Computed values

crystal, symmetry, system, functional, remark, result
wurtzite Al₀.₇₅Sc₀.₂₅N doped with 8.33% Y on the cation sites, -, "(0001) film, biaxial strain ε = -2%, one quasi-random cation arrangement in an Al₃₂Sc₁₂Y₄N₄₈ cell", r²SCAN+rVV10, -, crystal density 3.647 g/cm³; effective polar phonon frequency (⊥ c) 610 cm^-1; effective IR-active phonon frequency for E ∥ c 511 cm^-1
monoclinic (P21/c) ZrO2 with N on 3.12% of the anion sites and F on 3.12% of the anion sites, -, fully relaxed Zr₃₂O₆₀N₂F₂ supercell, r²SCAN+rVV10, -, crystal density 5.810 g/cm³; effective frequency of the polar lattice vibrations 351 cm^-1
Ru₂Al₃, I4/mmm, "randomly located aluminum vacancy defects (V_Al), concentration 5% on the aluminum sublattice, 3.0 per 100 sites overall", PBEsol, -, crystal density 6.97 g/cm³; volume change relative to the perfect crystal with the same number of lattice sites (uncertainty at least 0.5 percentage points) -1.3 %
Tm-doped tetragonal (P42/nmc) ZrO₂ with Tm on 18.8% of cation sites and compensating vacancies on 4.69% of O sites, -, "0 GPa, Zr₂₆Tm₆O₆₁ quasirandom supercell, single configuration", r²SCAN+rVV10, nearer to cubic than to tetragonal, crystal density 6.692 g/cm³; effective frequency of the polar lattice vibrations 249 cm^-1
"carbon-doped Hf₀.₅Zr₀.₅O₂, monoclinic P21/c polymorph, 3.12% cation-site doping", -, "0 GPa, Zr₁₆Hf₁₅CO₆₄ quasirandom supercell, single configuration", r²SCAN+rVV10, -, crystal density 7.718 g/cm³; effective frequency of the polar lattice vibrations 354 cm^-1
"polar orthorhombic HfO₂ (Pca2₁) with N on 3.12% of anion sites, charge-compensated by vacancies on 1.56% of O sites", -, "(001) film under +2% biaxial epitaxial strain, Hf₃₂O₆₁N₂ cell", r²SCAN+rVV10, -, crystal density 10.201 g/cm³; effective frequency of the polar lattice vibrations 290 cm^-1
"P42/nmc ZrO₂ containing 12.5 cation% Y, 6.25 cation% Ti and compensating vacancies on 3.12% of O sites", -, "0 GPa, Zr₂₆Y₄Ti₂O₆₂ quasirandom supercell, single configuration", r²SCAN+rVV10, "the tetragonal cell is distorted, and is tetragonal only on average", crystal density 5.889 g/cm³
wurtzite AlN with Be on 8.33% of the cation sites and Zr on 8.33% of the cation sites, -, "stress-free, one quasi-random Al40Be4Zr4N48 cell", r²SCAN+rVV10, -, crystal density 3.533 g/cm³; effective polar phonon frequency (⊥ c) 627 cm^-1; effective IR-active phonon frequency for E ∥ c 493 cm^-1
NbSi2, P6222, "randomly placed Si atoms on Nb sites, 12.2 per 100 lattice sites, or 37% of the Nb sites", PBEsol, the lattice partly rebuilt itself on relaxing, crystal density 4.65 g/cm³; volume change relative to the perfect crystal with the same number of lattice sites (uncertainty at least 0.5 percentage points) 3.3 %
solid C7H12Cl3N3Si (SMILES Cl[Si-]1(Cl)(Cl)N2CCC[N+]3=C2N1CCC3), -, "molecular crystal, sp. gr. P21/c, Z(primitive) = 4", rev-vdW-DF2, -, ρ_calc 1.601 g/cm³; length of the unique-axis lattice vector 8.070 Å
P21/c monoclinic phase of ZrO₂ with Mn dopants at 6.25% of cation sites and charge-neutralizing O vacancies at 3.12% of sites, -, "0 GPa, Zr₃₀Mn₂O₆₂ quasirandom supercell, single configuration", r²SCAN+rVV10, -, crystal density 5.683 g/cm³; effective frequency of the polar lattice vibrations 345 cm^-1
HfSi2, Cmcm, "randomly placed Si atoms on Hf sites, 5.9 per 100 lattice sites, or 18% of the Hf sites", PBEsol, many defects may have changed form on relaxing, crystal density 7.23 g/cm³; volume change relative to the perfect crystal with the same number of lattice sites (uncertainty at least 0.5 percentage points) 0.3 %
solid W(iPr-amd)(C5Me5)(CO)2, -, "crystal of discrete molecules, P212121, 4 f.u. per primitive cell", rev-vdW-DF2, -, "ρ_calc 1.736 g/cm³; smallest of the lattice parameters a, b and c 9.092 Å; second-largest lattice constant 13.948 Å; largest lattice constant 15.579 Å"
"Hf₀.₅Zr₀.₅O₂:(Y,H) in the polar Pca2₁ phase, 3.12% cation-site Y and 1.56% anion-site H", -, "0 GPa, Zr₁₆Hf₁₅YO₆₃H quasirandom supercell, single configuration", r²SCAN+rVV10, -, crystal density 8.074 g/cm³; effective frequency of the polar lattice vibrations 311 cm^-1
Al-doped tetragonal (P42/nmc) Hf₀.₅Zr₀.₅O₂ with Al on 6.25% of cation sites and compensating vacancies on 1.56% of O sites, -, "on a (111) polar-phase template at -3% epitaxial strain, in its own energetically favored orientation, one Hf₁₅Zr₁₅Al₂O₆₃ quasirandom configuration", r²SCAN+rVV10, "the tetragonal cell is distorted, and is tetragonal only on average", crystal density 7.931 g/cm³; effective frequency of the polar lattice vibrations 279 cm^-1
wurtzite Al0.75Sc0.25N with P on 4.17% of the anion sites, -, "stress-free, one quasi-random Al36Sc12P2N46 cell", r²SCAN+rVV10, -, crystal density 3.327 g/cm³; effective polar phonon frequency (⊥ c) 602 cm^-1; effective IR-active phonon frequency for E ∥ c 506 cm^-1
solid Al2(C5H9O2)2(Et)4 (C5H9O2 has SMILES [O-]CC1CCCO1), -, "molecular crystal, sp. gr. P21/c, Z(primitive) = 4", rev-vdW-DF2, -, ρ_calc 1.170 g/cm³; length of the unique-axis lattice vector 7.825 Å
"Hf₀.₇₅Zr₀.₂₅O₂:Ba (Pca2₁, 3.12% cation-site substitution, 1.56% of O sites vacant for charge balance)", -, "0 GPa, Hf₂₃Zr₈BaO₆₃ quasirandom supercell, single configuration", r²SCAN+rVV10, -, crystal density 9.231 g/cm³; effective frequency of the polar lattice vibrations 304 cm^-1
solid Ir(cod)(C5H5), -, "hypothetical molecular crystal isostructural with its cobalt counterpart, space group P21/c, 4 formula units per primitive cell", rev-vdW-DF2, -, ρ_calc 2.334 g/cm³; length of the unique-axis lattice vector 7.602 Å
"ZrO₂:Ba (Pca2₁, 6.25% cation-site substitution, 3.12% of O sites vacant for charge balance)", -, "(111) film, biaxial strain ε = +2%, one quasi-random cation arrangement in a Zr₃₀Ba₂O₆₂ cell", r²SCAN+rVV10, the polar phase is strongly distorted, crystal density 5.924 g/cm³; effective frequency of the polar lattice vibrations 232 cm^-1
CuAl₂, I4/mcm, "H atoms dispersed at random in the lattice interstices, N_defects/N_sites = 11.9/100", PBEsol, -, crystal density 4.34 g/cm³; volume change relative to the perfect crystal with the same number of lattice sites (uncertainty at least 0.5 percentage points) 3.8 %
RhSi, Pnma, "Rh randomly substituted for Si, concentration 12% on the silicon sublattice, 6.0 per 100 sites overall", PBEsol, "many defects may have changed form on relaxing; a cell changed shape, which a film might not allow", crystal density 8.57 g/cm³; volume change relative to the perfect crystal with the same number of lattice sites (uncertainty at least 0.5 percentage points) 0.3 %
VSi2, P6222, "randomly placed Si vacancies, 3.2 per 100 lattice sites, or 5% of the Si sites", PBEsol, -, crystal density 4.67 g/cm³; volume change relative to the perfect crystal with the same number of lattice sites (uncertainty at least 0.5 percentage points) -0.7 %
"silicon-doped ZrO₂, monoclinic P21/c polymorph, 6.25% cation-site doping", -, "on a (001) polar-phase template at +2% epitaxial strain, in its own energetically favored orientation, one Zr₃₀Si₂O₆₄ quasirandom configuration", r²SCAN+rVV10, -, crystal density 5.626 g/cm³; effective frequency of the polar lattice vibrations 352 cm^-1